DFT results

silicon, V(Si)–H(i) complex, charge -1, C3v symmetry, local vibrational mode: the highest of 2, mainly a stretch of Si-H by r²SCAN (remark: the ground state's spin is unsure) → 1D anharmonic fundamental frequency along this mode 2044 1/cm, anharmonic first-overtone frequency 3978 1/cm, anharmonic fundamental ν01 after H → D isotopic substitution 1491 1/cm, anharmonicity-corrected H/D isotopic wavenumber ratio 1.371, relative frequency shift due to anharmonicity Δν_anh/ν_harm -4.8 %
zinc oxide, S(O)–H(i) complex, charge +1, Cs symmetry, local vibrational mode: the highest of 4 found about its light atoms, mainly a stretch of O-H by r²SCAN (remark: further local modes may be missing; the neighbours' giving way would lower it by roughly 1%) → 1D anharmonic fundamental frequency along this mode 3243 1/cm, anharmonic first-overtone frequency 6238 1/cm, anharmonic fundamental ν01 after H → D isotopic substitution 2408 1/cm, anharmonicity-corrected H/D isotopic wavenumber ratio 1.347, relative frequency shift due to anharmonicity Δν_anh/ν_harm -6.7 %
β-Si3N4 [P63/m], interstitial H next to interstitial H, charge 0, C3h symmetry, local vibrational mode: the only one, mainly a stretch of H-H by r²SCAN → 1D anharmonic fundamental frequency along this mode 4243 1/cm, anharmonic first-overtone frequency 8261 1/cm, anharmonic fundamental ν01 of the doubly deuterated isotopologue (both H → D) 3048 1/cm, anharmonicity-corrected H/D isotopic wavenumber ratio 1.392, relative frequency shift due to anharmonicity Δν_anh/ν_harm -5.0 %
sinoite (disilicon dinitride oxide), V(N)–H(i) complex, charge -2, C1 symmetry, local vibrational mode: the only one, mainly a stretch of Si-H by r²SCAN (remark: the neighbours' giving way would lower it by roughly 2%) → 1D anharmonic fundamental frequency along this mode 1741 1/cm, anharmonic first-overtone frequency 3433 1/cm, anharmonic fundamental ν01 after H → D isotopic substitution 1259 1/cm, anharmonicity-corrected H/D isotopic wavenumber ratio 1.383, relative frequency shift due to anharmonicity Δν_anh/ν_harm -2.9 %